| compound | space group | functional | result |
|---|---|---|---|
| RhPbKO₄ | No. 74 | r2SCAN | mean Bader basin volume V_Bader of K 19.6 Å^3; mean Bader basin volume V_Bader of Pb 18.1 Å^3; mean Bader basin volume V_Bader of Rh 12.2 Å^3; mean Bader basin volume V_Bader of O 13.8 Å^3 |
| ZnSn₂O₁₀P₂ | No. 43 | r2SCAN | me* along a 0.41 m₀; me*[010] 0.44 m₀; me* along c 0.45 m₀ |